First-principles data

When an In atom (bonded to 5 O; 3.05 Å from the defect) at interstitial H (charge -1; as H on metal; nearest metals Zn at 1.6 Å, In at 2.1 Å, In at 3.1 Å, In at 3.6 Å and Zn at 3.6 Å) in a-InZnO (In:Zn = 2:1) is calculated with HSE06 on r2SCAN geometries (remark: such values missed their lab check, which had only other elements; a learned potential made the glass; usually not the lowest form at this charge), the ¹¹⁵In NMR quadrupolar coupling parameter C_Q is 262 MHz. We ran PBE0-D3(BJ)//ωB97X-D3(BJ) on gaseous TiHF2⁻ (triplet, anion of: difluorohydridotitanium) (remark: the singlet is spin-contaminated, so the true gap may differ much) and found that its relative electronic energy of the singlet (triplet = 0) is 0.20 eV. We ran PBEsol (partly with r2SCAN force constants) + T-matrix and Boltzmann transport on Se on As's site in zinc-blende InAs [F-43m] (charge +1, no free-carrier scattering, 1e20 defects/cm³) (remark: the same calculation in r2SCAN missed its lab check on dopants that give free carriers; the defect's scattering is probably a little low; the host's gap nearly or wholly closes in this functional) and found that its average rate of phonon scattering by defects at 0.5 THz is 0.0088 ns⁻¹, its average rate of phonon scattering by defects at 1 THz is 0.83 ns⁻¹, its average rate of phonon scattering by defects at 1.5 THz is 13 ns⁻¹ and its average rate of phonon scattering by defects at 2 THz is 5.2 ns⁻¹. We ran r2SCAN+rVV10 on missing O atom near the interface of amorphous ZrO₂ with amorphous SiO₂ (0.3 Å into the amorphous ZrO2 from interface 1, total charge 0, reaction: the O vacancy + H2 → 2 H on its cations) (remark: one path at one site in one model; the H2 is bound to the site; may include a change elsewhere in the stack; not checked against measurements) and found that its ETS − E(site⁰) − E(H₂, gas) is 0.48 eV and its final-state energy relative to the isolated neutral site and gas-phase H₂ is -0.81 eV. We ran LAK on r2SCAN geometries on an O atom (bonded to 1 Ga and 2 Zn; 3.02 Å from the defect) at interstitial H (charge +1; as a hydroxyl; nearest metals Zn at 2.4 Å, Zn at 2.5 Å, Ga at 2.6 Å, In at 2.8 Å and Zn at 2.8 Å) in amorphous InGaZnO4 (cooled at 270 K/ps) (remark: such values missed their lab check; a learned potential made the glass; includes a lasting rearrangement of the glass) and found that its ¹⁷O quadrupolar coupling constant C_Q is 5.10 MHz. When the reaction CH3* + H* → CH4(g) (recombinative desorption) at two neighbouring top atoms (Ga-CH3 and Ga-H) on H-precovered GaN(0001), reaction site excepted (H on three top atoms in four, 1.05 nm² cell) is calculated with r2SCAN+rVV10 (remark: this method missed its lab check on barriers), the activation energy is 2.54 eV and the reverse reaction barrier relative to the adsorbed product state is 0.50 eV. When the aqueous conversion of [MoO2(C2H3O3)(OH)(H2O)] (distorted octahedral, singlet, ligand bound by 1 alcohol OH and 1 carboxyl O, protonated at coordinated alcohol O) to [MoO2(C2H2O3)(H2O)2] (octahedral, singlet, ligand bound by 1 alcohol O and 1 carboxyl O) (balanced by liquid water; ligand, in any protonation state: glycolate) is calculated with r2SCAN-D4/SMD//B3LYP-D4 with no outer waters (remark: not checked against measurements), the standard ΔG at 25 °C is 4.9 kJ mol⁻¹. When a shorted capacitor of polar (Pca21) Hf0.5Zr0.5O2 (001) between W(110) electrodes (8 cation planes thick, ordered alloy, bcc W strained to fit the film, abrupt single-domain model, polarization counted from cubic fluorite, with 1 O added for each outermost cation at its top interface, polarized toward the top interface) is calculated with TASK on r2SCAN+rVV10 geometries (remark: the same calculation in HSE06 missed its lab check), the electron Schottky barrier height with polarization pointing away from the interface is 1.80 eV, the conduction-band offset from the electrode Fermi level (P toward the interface) is 1.75 eV, the hole barrier Φh at the interface with negative bound polarization charge is 3.53 eV and the hole Schottky barrier height with polarization pointing toward the interface is 3.58 eV. When the gas-phase ion-pair formation e⁻ + GaCl3(OH2) → GaCl2(OH2)⁺ + Cl⁻ + e⁻ is calculated with ωB97M-V//ωB97X-D3(BJ) (remark: not checked against measurements), the 0 K thermochemical threshold energy is 7.70 eV. We ran rev-vdW-DF2 with spin-orbit coupling on an antiparallel HfS₂/ZrS₂ heterobilayer with AbC BaC stacking (HfS₂ on top) (sites lettered from the bottom, anions in capitals, strained to a common lattice) (remark: not checked against measurements) and found that its Γ-point valence band edge referenced to the upper vacuum level is -6.477 eV, its layer-resolved VBM weight (layer 1, numbered bottom to top) is 23 %, its layer-resolved VBM weight (layer 2, numbered bottom to top) is 77 %, its conduction band minimum at M relative to the top vacuum level is -5.547 eV, its projected weight of the lowest-energy conduction band state on layer 1 from the bottom is 98 % and its projected weight of the lowest-energy conduction band state on layer 2 from the bottom is 2 %. When the gas-phase dissociative ionization e⁻ + Ga(NHMe)3 → Ga(NHMe)2 + NHMe⁺ (rearranged) + 2 e⁻ is calculated with r2SCAN-D4//ωB97X-D3(BJ) (remark: not checked against measurements), the 0 K thermochemical threshold energy is 9.38 eV. When the gas-phase dissociative ionization e⁻ + Hf(MeCp)(NMe2)3 → Hf(NMe2)3 + MeCp⁺ + 2 e⁻ is calculated with PBE0-D3(BJ)//ωB97X-D3(BJ) (remark: not checked against measurements; a ground state's spin is unsure), the 0 K thermochemical threshold energy is 12.06 eV. We ran rev-vdW-DF2 on SiH₃SiH₂(ads) on Ru(0001) with an initial acetylacetonate coverage of 2.5 per nm² (1.59 nm² cell, acac: acetylacetonate) (remark: an adsorbate has partly split) and found that its minimum bond length from adsorbed-species silicon to surface ruthenium is 2.33 Å, its minimum bond length from adsorbed-species hydrogen to surface ruthenium is 1.68 Å, its maximum Si–H bond distance in the adsorbate is 1.85 Å and its Si–Si bond length in the adsorbate is 2.83 Å. When e + AlH₂(NCO) → H + AlH(NCO)+ + 2e (dissociative ionization, gas phase) is calculated with ωB97M-V//ωB97X-D3(BJ) (remark: not checked against measurements), the 0 K thermochemical threshold energy is 10.81 eV. When the reaction O-H* + MoO2Cl2 → O-MoO2Cl* + HCl at a full inhibitor layer of butylphosphonic acid (bound by BuPO3H2 + OH* → PC4H10O3* + H2O; 3.4 per nm²), less one molecule per cell, on amorphous MoO₃ with an OH density of 4.1 nm⁻², as a model of native Mo oxide (1.46 nm² cell) is calculated with optB88-vdW//r2SCAN+rVV10 (remark: not checked against measurements; one patch of a glass that a learned potential made; the reference layer relaxed to a lower form), the ΔE_rxn (separated reactants → separated products) is 0.02 eV. When aqueous Ge-Si scission with HF as the etching species (Ge(GeH₃)(SiH₃)(OH)-SiH₃ cluster for SiGe) (3 further explicit waters, etchant at 1 mol/L, direct path with no adduct) is calculated with r2SCAN-D4/SMD//B3LYP-D4 (remark: this method missed its lab check; the change with temperature is unreliable; ωB97M-V's barriers for Ge and SiGe are far above those from measured etch rates), the decadic logarithm of the Eyring–Polanyi rate per bond in s⁻¹ at 80 °C with etchant at 1 mol dm⁻³ is -10.3.